Computed values

crystal, symmetry, system, method, remark, result
AlB2-type manganese diboride, P6/mmm, "magnesium incorporated on the manganese sublattice (Mg_Mn), 1 of 8 replaced", MS1, -, density of states within about 0.4 eV of the Fermi energy 0.177 states/eV per atom; near-EF spin polarization -5.37 %; M_tot per cell 4.318 μB; maximum site-projected spin moment 3.260 μB
MnGa2S3Te, P1, "neutral gallium monovacancy (V_Ga) (site 1 of 2), 35-site supercell, all Δμ = 0 relative to the elemental phases", MACE-MPA-0 (machine-learned potential), -, E_form 2.32 eV
Nb3Pd2, I4/mmm, -, HSE06 hybrid DFT, -, density of states within about 0.4 eV of the Fermi energy 0.601 states/eV per atom
La6Te3SeS2, C2/m, -, PET-MAD-S 1.6 (machine-learned potential), without LO-TO splitting, highest Γ-point phonon frequency 238 cm-1
K2HfH6(10-10) surface, P-62m, 16.3 Å slab, HSE06 hybrid DFT, -, E_vac − E_VBM 4.49 eV
Zr2NiP2(10-10) surface, P63/mmc, 9.7 Å slab, r2SCAN meta-GGA, -, density of states within about 0.2 eV of the Fermi energy 0.392 states/eV per atom
TbIr2Si2, P4/nmm, -, GGA-PBEsol, -, unit-cell parameter a 4.088 Å; lattice parameter c 9.767 Å; calculated density 12.20 g cm⁻³; avg. NN distance rNN 2.524 Å; minimum interatomic distance 2.349 Å
Ru4Ir4Ni, I4/mmm, "(110) surface, 11.3 Å film", vdW-DF3-opt2, -, calculated band gap Eg 0.00 eV